Computed values

LAK on r2SCAN geometries predicts that a Ga atom (bonded to 4 O; 3.43 Å from the defect) at an O vacancy holding one H (charge +1; as H on metal; the missing O was bonded to 4 In; nearest metals In at 2.2 Å, In at 2.3 Å, In at 2.5 Å, In at 2.5 Å and Ga at 3.5 Å) in low-density non-crystalline InGaZnO₄ (mass density 5.53 g/cm³) (remark: such values missed their lab check; a learned potential made the glass; the sign means little, as η is near 1) has a ⁷¹Ga quadrupole coupling C_Q (eQV_zz/h) of 12.4 MHz.